Calculated properties

| formula | symmetry | method | result |
|---|---|---|---|
| Ta3W4Mo | P4/mmm | r2SCAN | bulk modulus 270 GPa |
| SrPd2Ag | R-3m | r2SCAN | plasma frequency 3.35 eV; rms Fermi velocity 5.41 ×10⁵ m/s; resistivity times mean free path 25.9 ×10⁻¹⁶ Ω m²; lowest plasma frequency 3.33 eV; highest plasma frequency 3.39 eV; resistivity times mean free path along best axis 25.0 ×10⁻¹⁶ Ω m² |
| MgCdMnCl6 | P42nm | r2SCAN+U | Curie Weiss temperature -5.2 K |
| C10H18Cl2N2O4Zn | C2/c | HSE06 | theoretical band gap 6.74 eV |